Computed values

rev-vdW-DF2 gives Ru(cyclo[C(CHCH3)CHCHCHCH])(EtCp) adsorbed on Ru(10-11) a nearest-neighbor distance from adsorbate Ru to surface Ru of 2.31 angstrom, a minimum bond length from adsorbed-species carbon to surface ruthenium of 2.16 angstrom, a d_max(C-C) within the adsorbate of 1.52 angstrom and a largest Ru-C bond length inside the adsorbate of 2.51 angstrom.

LAK on r2SCAN geometries gives an O atom (bonded to 1 Ga and 3 Zn; 3.66 Å from the defect) at an O vacancy holding one H (charge -1; as H on metal; the missing O was bonded to 2 In, 1 Ga and 1 Zn; nearest metals In at 1.6 Å, In at 2.0 Å, Zn at 2.2 Å, Ga at 3.3 Å and Ga at 3.4 Å) in amorphous InGaZnO4 (remark: such values missed their lab check; a learned potential made the glass; metals trap two of the electrons, and in HSE06 such forms are almost never as stable as charge +1) a ¹⁷O quadrupole coupling constant (C_Q) of -3.48 MHz.

PBE0-D3(BJ)//ωB97X-D3(BJ) predicts that the reaction GaCl₂(g) + e⁻ → GaCl⁻(g) + Cl(g) (remark: not checked against measurements) has a thermochemical threshold at 0 K of 1.84 eV.

HSE06 + Boltzmann transport with a constant relaxation time predicts that ScPtZn [Cmcm] (r2SCAN structure, axes a < c < b) (remark: the same calculation in r2SCAN missed its lab check on Hall coefficients for a constant mean free path; a component's sign depends on the scattering that is assumed) has a weak-field ordinary Hall coefficient at 295 K with the magnetic field along the a axis of 0.881 ×10⁻¹⁰ m³/C, an ordinary Hall effect (OHE) coefficient in a weak b-axis magnetic field at 295 K (negative for electrons) of 0.450 ×10⁻¹⁰ m³/C, an initial slope dρ_H/dB of the ordinary Hall resistivity at 295 K for B ∥ c (negative if electron-like) of -0.542 ×10⁻¹⁰ m³/C and a directionally averaged low-field Hall coefficient R_0 at T = 295 K of 0.263 ×10⁻¹⁰ m³/C.

r2SCAN+rVV10 predicts that an orthorhombic (Pca2_1) Hf₀.₅Zr₀.₅O₂(001) ferroelectric capacitor with W(110) electrodes at zero bias (8 cation planes thick, ordered alloy, bcc W strained to fit the film, abrupt single-domain model, polarization counted from cubic fluorite, with 1/6 O added for each outermost cation at its top interface, polarized toward the top interface, planes counted from the interface that the polarization points away from) (remark: not checked against measurements) has a LDOS at E_F (cation plane 7) of 0.0076 per eV per cation and a LDOS at E_F (cation plane 8) of 0.18 per eV per cation.

r2SCAN gives a substitutional In impurity at the B site in zinc blende boron arsenide a nearest-neighbor In-As distance (charge state 0) of 2.38 angstrom and an off-center displacement of In (charge state 0) of 0.05 angstrom.

rev-vdW-DF2//r2SCAN+rVV10 gives the reaction Si(nBu)(OH)3 → C4H11O3Si* + H* (by C-H scission; Si(nBu)(OH)3 = butyltrihydroxysilane) on pristine W(110) (1.13 nm² supercell) (remark: r2SCAN+rVV10 missed its lab check on barriers; crowded by its periodic images; the adsorbed molecule has a nearly broken bond) a reaction barrier from the adsorbed state of 0.84 eV.

HSE06-D3(BJ)//r2SCAN+rVV10 with a ωB97M-V cluster correction gives the etch step (*O)2Si(CH3)2 + HF(g) + H2O(g) → (*O)SiF(CH3)2 + *OH + H2O(g) (HF breaking the Si-O back bond, with H2O as the proton's relay) on amorphous SiO₂ slab with 4.1 Si-bound CH₃ groups per nm² of surface (at the silicon atom that originally has 1.64 and 1.65 Å Si-O bonds and 1.84 and 1.85 Å Si-C bonds, losing the 1.65 Å bond, 1.45 nm² per cell) (remark: not checked against measurements; a lower adsorbed state, with the proton already passed, may exist; one patch of a glass that a learned potential made; one site of one small amorphous model) a co-adsorption energy of the two reactant molecules (negative if bound) of -1.03 eV.

HSE06-D3(BJ)//r2SCAN+rVV10 gives the etch step HBr(g) → Br (held as an anion, near the surface but with no covalent bond to it) + H (on 1 OH) (HBr splitting its H-Br bond, starting over Al and O) on amorphous Al₂O₃ with a surface OH concentration of 7.2 × 10¹⁴ cm⁻² (1.11 nm² surface cell) (remark: not checked against measurements; one patch of a glass that a learned potential made; the surface is metastable, as it has a lower form) an adsorption energy of the reactant in the initial state, negative when bound of -0.54 eV, a ΔE from the separated reactants to the product of -0.59 eV and an E_product − E_reactants for the same dissociation (reactants separated, product the lowest in energy found and possibly bonded otherwise than written) of -1.13 eV.

rev-vdW-DF2//r2SCAN+rVV10 gives the reaction SnH2* → Sn* + H2(g) (elimination from an adsorbed fragment; the group's H leaves with one of its own H atoms) bridging neighbouring atoms of two dimers in one row (Si and Si) on otherwise clean Si(001)-2×1 (2.36 nm² cell) (remark: not checked against measurements; a state with two lone dangling bonds may have a lower, spin-polarized form) an activation barrier of 1.30 eV and a reverse reaction barrier relative to the adsorbed product state of 1.42 eV.

r2SCAN gives N on O's site in amorphous In-Ga-Zn oxide (In:Ga:Zn = 2:1:2) (remark: a learned potential made the glass; not checked against measurements, and a related check on crystals missed) a σ of ε(+1/-1) over sites of 0.25 eV and a site-to-site standard deviation of the charge transition level ε(+1/-1) relative to the VBM of 0.28 eV.

harmonic transition-state theory on rev-vdW-DF2 gives the reaction Mo(cyclo[C(CH2CH2)CHCHCHCH])(EtCp)* → Mo(EtCp)* + cyclo[C(CH2CH2)CHCHCHCH]* on Mo(110) (remark: this method missed its lab check on barriers) a log10(k_f/s⁻¹) at 200 °C of 5.7, a log10(k_f/s⁻¹) at 300 °C of 7.1, a log10(k_f/s⁻¹) at 400 °C of 8.1 and a base-10 logarithm of the per-site reverse rate constant in s⁻¹ at 300 °C and unit coverages of 6.3.